DFT results

The point defect V_Cs⁰ in CsGeBrI2 in P1 (30-atom cell, μ_i = μ_i(pure element)) was studied in r2SCAN meta-GGA (remark: doubtful: it includes the strain energy of another functional's geometry), where its defect formation enthalpy ΔH_f equals 3.70 eV.
The point defect V_La⁰ (next to 4 As and 2 Se) in La4As3Se in P2/c (32-atom host supercell) was studied in DFT-LDA, where its D(E) averaged from about 0.4 eV below to about 0.4 eV above E_F equals 0.202 states/eV per atom.